Simulation summary

Crystal & Space group & Case & Functional & Remark & Result \\
\hline
polar orthorhombic ZrO₂ (space group 29) with cation-site Y at 6.25% and compensating O vacancies on 1.56% of the O sublattice & - & fully relaxed, one Zr₃₀Y₂O₆₃ SQS, uniform switching through the tetragonal P4_2/nmc structure & r²SCAN+rVV10 & this method missed its lab check; real films switch at far lower fields & intrinsic coercive field from the path's steepest slope (forward) 7.6 MV/cm; intrinsic coercive field from the path's steepest slope (backward) 5.6 MV/cm \\
Cl loss from SiBrCl* to give SiBr* and Cl* on the Si-terminated (210) facet of HfSi (axis convention b < c < a) & - & - & harmonic transition-state theory on rev-vdW-DF2 & this method missed its lab check on barriers & log10 of the forward rate constant in s⁻¹ (200 °C) 11.7; log10 of the forward rate constant in s⁻¹ (300 °C) 11.9; log10 of the forward rate constant in s⁻¹ (400 °C) 12.0; log10 of the backward rate constant in s⁻¹ (300 °C, per site at unit coverages) 9.4 \\
orthorhombic Si₂ON₂ & Cmc2₁ & As_N center & HSE06 & - & zero phonon line (electron capture at charge +1) 5.68 eV; relaxation energy (electron capture at charge +1) 1.02 eV; mean phonon energy (electron capture at charge +1) 73 meV; lower bound on the Huang Rhys factor (electron capture at charge +1) 13.9; classical barrier to nonradiative capture (electron capture at charge +1) 5.29 eV; emission peak if radiative (electron capture at charge +1) 4.65 eV \\
As substituting for Si at the coincidence interface of tetragonal MoSi2(110) with Si-terminated 3C-SiC(111) & - & Si-site substitutional solute 1.0 Å off the interface plane, 1 solute per 0.71 nm², 4:9 surface-cell ratio, 0.1° in-plane rotation, SiC under -2% and -2.3% strain & r2SCAN & not checked against measurements; an idealized interface, with no sites tried inside the SiC & segregation energy from a substitutional site in bulk MoSi2 (negative if bound) -0.82 eV \\
amorphous InGaZnO4 & - & In atom (bonded to 5 O at 2.11 to 2.26 Å), defect-free, quenched sample 7 & r²SCAN with semicore states & such values missed their lab check, which had only other elements; a learned potential made the glass & quadrupole coupling C_Q of ¹¹⁵In -99 MHz \\
methylated amorphous SiO2 (a model of SiOCH), with 2.8 Si-CH3 and 1.4 OH per nm² & - & reaction O-H* + SiPh(OMe)3 → O-SiPh(OMe)2* + MeOH (SiPh(OMe)3 = trimethoxy(phenyl)silane), 1.45 nm² cell & rev-vdW-DF2//r²SCAN+rVV10 & not checked against measurements; one patch of a glass that a learned potential made; the slab may have a lower form & reaction energy (from the separated reactants to the adsorbed products) -0.91 eV; reaction energy (from the separated reactants to the separated products) -0.51 eV; reaction energy (from the separated reactants to the separated products, with the surface annealed) -0.67 eV; desorption energy of the gaseous product 0.40 eV \\
Lu-doped monoclinic ZrO₂ (P21/c) with Lu on 6.25% of cation sites and charge-compensating vacancies on 1.56% of O sites & - & on a (111) polar-phase template at +2% epitaxial strain, in its own energetically favored orientation, one Zr₃₀Lu₂O₆₃ quasirandom configuration & LDA & not checked against measurements & shortest edge of the pseudocubic cell 4.938 Å; middle edge of the pseudocubic cell 5.084 Å; longest edge of the pseudocubic cell 5.303 Å \\
free-standing (100) slab of tetragonal (P42/nmc) HfO₂ with 8 cation layers & - & indices based on a 3.6 × 3.6 × 5.2 Å unit cell, F substituted for 2 O per 37 Å² on each face, 2 F per O removed & r²SCAN+rVV10 & not checked against measurements; it may have no barrier to the lower form; only metastable & change from the bulk in the spacing between cation layers 1 and 2 (counted from the surface, mean of both faces) -5.0 %; change from the bulk in the spacing between cation layers 2 and 3 (counted from the surface, mean of both faces) 1.6 %; change from the bulk in the spacing between cation layers 3 and 4 (counted from the surface, mean of both faces) -1.2 %; change from the bulk in the spacing between cation layers 4 and 5 (counted from the surface, mean of both faces) 1.3 % \\
an O vacancy in amorphous In-Ga oxide (In:Ga = 1:5) & - & 180-atom sample no. 1 & HSE06 (relaxed in HSE06) & a learned potential made the glass; not checked against measurements & long-range migration barrier from the deepest site (charge +2) 1.66 eV \\
Br₂ adsorbed at the bare (110) facet of RuAl & - & coverage 1.00 per nm², reacted: split into 2 × Br (on Ru), 1 Br-Br bond opened & RPBE & the same calculation in r2SCAN+rVV10 missed its lab check & reactive adsorption energy from the gas (negative if exothermic) -3.57 eV \\
thermal ALD of Mo on Mo(110) from Mo(PhMe)2, then CH3CH2I, then H2 & - & doses: 10 Pa for 2 s then 100 Pa for 10 s then 100 Pa for 10 s, with 5 s purges & a mean-field microkinetic model on optB88-vdW//rev-vdW-DF2 (worse than guessing on published processes) & this model missed its lab check; the model has no sink for the precursor's carbon, so any that stays limits growth; no growth of Mo, with solid MoC favoured; that may be false, as this functional puts deposition too far uphill; not yet steady & net Mo growth per cycle (100 °C) 0.00 atoms/nm² \\
gas-phase ion-pair formation e⁻ + AlMe2(SiH3) → AlMe(SiH3)⁺ + CH3⁻ + e⁻ & - & - & ωB97M-V//ωB97X-D3(BJ) & not checked against measurements & thermochemical threshold energy at 0 K 9.54 eV \\
the reaction CH3C* → CH3* + C* on Si-terminated tetragonal WSi2(112) & - & - & harmonic transition-state theory on RPBE//rev-vdW-DF2 & the surface itself rearranges & log10 of the backward rate constant in s⁻¹ (300 °C, per site at unit coverages) -4.5 \\
gas-phase dissociative ionization e⁻ + NEtMe2 → CH3N(CH2)CH2CH3⁺ + H + 2 e⁻ & - & parent molecule: ethyldimethylamine & B2GP-PLYP-D3(BJ)//ωB97X-D3(BJ) & this method's mean absolute error is over its lab check's limit & thermochemical threshold energy at 0 K 9.16 eV \\
the gas-phase reaction InMe(OH)2 → InMe(OH) + OH & - & - & r²SCAN-D4//PBE0-D3(BJ) & not checked against measurements & bond dissociation enthalpy at 298 K 350.0 kJ/mol \\
β-phase Si₃N₄(0001) covered by 6.0 OH and 6.0 NH per nm² & - & reaction O-H* + MoOF4 → O-MoOF3* + HF, 1.50 nm² supercell & r²SCAN+rVV10 & not checked against measurements; the slab has a lower form & reaction energy (from the separated reactants to the separated products) -0.32 eV \\
SiH₃ on the bare p(2×2)-reconstructed Si(100) surface with buckled dimers & - & non-dissociative adsorption, θ = 0.85 nm⁻² & r²SCAN+rVV10 & at best metastable, as a reacted form is lower in r2SCAN+rVV10 & shortest bond from adsorbate Si to surface Si 2.33 Å; largest change in Si-H bond length on adsorption 0.007 Å \\
reaction AsCl₃(g) + e⁻ → AsCl₂⁺(g) + Cl⁻(g) + e⁻ & - & - & B2GP-PLYP-D3(BJ)//ωB97X-D3(BJ) & not checked against measurements & thermochemical threshold energy at 0 K 8.20 eV \\
single gas-phase pair of neutral Cs and Ir atoms & - & lowest-lying state found, classical elastic scattering, repulsive part of the interaction, vs. relative kinetic energy & scalar-relativistic PBE0 & not checked against measurements & momentum-transfer cross section (at 100 eV) 5.65 Å²; momentum-transfer cross section (at 300 eV) 3.82 Å²; momentum-transfer cross section (at 1000 eV) 2.25 Å²; momentum-transfer cross section (at 3000 eV) 1.26 Å² \\
cubic Cu & Fm3̄m & cleavage fracture on a (111) plane decorated with Ta_Cu substitutional defects, 4.52 Ta atoms/nm² (1 per 4 primitive surface cells), charge-neutral supercell, cleaved between atomic layers 2.06 Å apart & r2SCAN & not checked against measurements & change in the rigid work of separation per Ta atom (from the pure crystal's) 0.12 eV; peak traction (in rigid separation) 23.0 GPa; relative change in the peak traction (from the pure crystal's) 3.5 % \\
2H-AlN & - & O_N–Si_Al complex, most favourable atomic arrangement for each defect charge & DD-r²SCAN & not checked against measurements & relaxation volume (charge -1, Fermi level at the valence band top) 3.2 Å³; relaxation volume (charge -1, Fermi level at the conduction band bottom) -3.8 Å³; slope of the formation energy with tensile biaxial strain in the (001) plane (charge -1, Fermi level at the valence band top) -111 meV/%; slope of the formation energy with tensile strain under uniaxial stress along [100] (charge -1, Fermi level at the valence band top, minimum over orientations) -61 meV/%; slope of the formation energy with tensile strain under uniaxial stress along [100] (charge -1, Fermi level at the valence band top, maximum over orientations) 4 meV/% \\
2H-MoS2 & P63/mmc & Y on Mo's site & HSE06 & not checked against measurements & highest stable charge 0.00 e; lowest stable charge -2 e \\
tetragonal Pt₃Sb & I4/mmm & structure optimized with r2SCAN & r²SCAN + SOC + Boltzmann transport with a constant relaxation time & the same calculation in r2SCAN missed its lab check on Hall coefficients for a constant mean free path; so anisotropic that a polycrystal's value can lie far from the mean & ordinary weak-field Hall coefficient at 295 K (negative if electron-like) (field along a) 5.34 ×10⁻¹⁰ m³/C; ordinary weak-field Hall coefficient at 295 K (negative if electron-like) (field along c) 15.4 ×10⁻¹⁰ m³/C; ordinary weak-field Hall coefficient at 295 K (negative if electron-like) (averaged over directions) 8.70 ×10⁻¹⁰ m³/C \\
aqueous cleavage of the Si-O bond of SiF2-O in the ring SiF2O(SiH2O)2 (a cluster model of strained SiO2) by F⁻ & - & 3 additional explicit water molecules, 1 M etchant, associative mechanism & ωB97M-V/C-PCM//B3LYP-D4 & this method missed its lab check & Gibbs energy barrier at 25 °C (largest rise from the reactants or any minimum reached first) 42.2 kJ/mol; log10 of the Eyring rate per bond in s⁻¹ (25 °C, 1 mol/L of etchant) 5.4 \\